{"formula": "La₃FeBi", "sg": "R3m", "case": "under biaxial strain of +2% in the (0001) plane, other dimensions fixed", "xc": "r2SCAN meta-GGA", "remark": "without LO-TO splitting", "ω_max(Γ) [cm⁻¹]": 136}